Simulation summary

compound; symmetry; method; remark; total magnetic moment per atom [Bohr magnetons per atom]
As1 Sc3 Te1; P4/nmm; DFT-r2SCAN; the magnetic order is undecided; 0.07
Co2 Si1 Zn1; P4/mmm; DFT-r2SCAN; -; 0.00
Al2 O9 Sc4; P2₁/c; DFT-PBEsol; -; 0.00
In1 La3 O6; Cmc2₁; r²SCAN+rVV10; -; 0.00